Computed values

Q: What does r²SCAN give for Cu₂W₂O₇ (P1̄)?
A: The modulus of rigidity (G) is 26 GPa and the Young's modulus E is 68 GPa.

Q: What does r2SCAN+rVV10 give for strontium nitrate (P2₁/c)?
A: The modulus of rigidity (G) is 11 GPa and the Young's modulus E is 30 GPa.
Experiment gives Sr(NO3)2 (Pa-3) a shear modulus of 11.5 GPa (293 K, Hill average of single-crystal elastic constants) and a Young's modulus of 36 GPa (298 K, Hill average of single-crystal elastic constants).

Q: What does r²SCAN give for CuScTi₉O₂₀ (C2/m)?
A: The modulus of rigidity (G) is 45 GPa and the Young's modulus E is 125 GPa.

Q: What does r²SCAN give for Hf₄Ta₅Si₆N₁₈ (C2/m)?
A: The modulus of rigidity (G) is 98 GPa and the Young's modulus E is 232 GPa.

Task: estimate the r2SCAN+rVV10 result for Li₃Al₃Sb₄ (P4̄2m).
Answer: modulus of rigidity (G) 30 GPa and Young's modulus E 73 GPa

Q: What does r²SCAN give for Ta₂NbC₃ (P6₃/mmc)?
A: The modulus of rigidity (G) is 191 GPa and the Young's modulus E is 480 GPa.

Q: What does r2SCAN+rVV10 give for Y₂Mn₃Te₃O₁₈ (R3̄c)?
A: The modulus of rigidity (G) is 62 GPa and the Young's modulus E is 161 GPa.

Task: estimate the r²SCAN result for BiAs₃O₉ (Cc).
Answer: modulus of rigidity (G) 12 GPa and Young's modulus E 31 GPa

Task: estimate the r²SCAN result for Re2PtN (P-6m2).
Answer: modulus of rigidity (G) 119 GPa and Young's modulus E 322 GPa

Q: What does r²SCAN give for WMo₂C₂O₂ (R3̄m)?
A: The modulus of rigidity (G) is 55 GPa and the Young's modulus E is 140 GPa.

Task: estimate the r²SCAN result for Heusler LaAg₂In.
Answer: modulus of rigidity (G) 21 GPa and Young's modulus E 56 GPa

Task: estimate the r²SCAN result for K₃HgInTeS₃ (P2₁/c).
Answer: modulus of rigidity (G) 8 GPa and Young's modulus E 22 GPa

Q: What does r2SCAN+rVV10 give for PbLu6Bi9Te24 (R3m)?
A: The modulus of rigidity (G) is 17 GPa and the Young's modulus E is 44 GPa.

Task: estimate the r²SCAN result for Ca₄MgPt₃ (I4/mcm).
Answer: modulus of rigidity (G) 14.8 GPa and Young's modulus E 41.3 GPa

Task: estimate the r2SCAN+rVV10 result for Na₆Mg₃Si₄Se₁₂ (P2).
Answer: modulus of rigidity (G) 24 GPa and Young's modulus E 60 GPa

Task: estimate the r2SCAN+rVV10 result for Zn₄Re₂Te₅O₂₆ (P3̄).
Answer: modulus of rigidity (G) 45 GPa and Young's modulus E 110 GPa

Task: estimate the r²SCAN result for Li₇Sr₈Mg₃Ga₈Al₁₄N₃₁ (P1).
Answer: modulus of rigidity (G) 82 GPa and Young's modulus E 202 GPa

Task: estimate the r2SCAN+rVV10 result for Sc3Zr4Ge6Te (Pmmn).
Answer: modulus of rigidity (G) 57 GPa and Young's modulus E 143 GPa

Task: estimate the r2SCAN+rVV10 result for BaSrSi₂N₄ (Pbca).
Answer: modulus of rigidity (G) 74 GPa and Young's modulus E 190 GPa

Q: What does r²SCAN give for Li₃₁Cu(CN₂)₁₆ (I4̄2m)?
A: The modulus of rigidity (G) is 16 GPa and the Young's modulus E is 43 GPa.

Task: estimate the r2SCAN+rVV10 result for Eu₃Zn₂Sb₄ (C2/m).
Answer: modulus of rigidity (G) 29 GPa and Young's modulus E 71 GPa

Q: What does r²SCAN give for Ba₂VReO₈ (I4̄)?
A: The modulus of rigidity (G) is 23 GPa and the Young's modulus E is 62 GPa.

Task: estimate the r2SCAN+rVV10 result for BaYb4Te5 (R-3m).
Answer: modulus of rigidity (G) 29 GPa and Young's modulus E 70 GPa

Task: estimate the r2SCAN+rVV10 result for wurtzite lithium bromide (P6₃mc).
Answer: modulus of rigidity (G) 7 GPa and Young's modulus E 19 GPa
In the lab, LiBr (NaCl structure, Fm-3m) shows a Young's modulus of 37.67 GPa (polycrystal, 298 K, Voigt-Reuss-Hill average of single-crystal constants, from single-crystal elastic constants). In the lab, LiBr (rock salt, Fm-3m) shows a shear modulus of 15.06 GPa (295 K, Hill average of single-crystal elastic constants, ultrasonic pulse).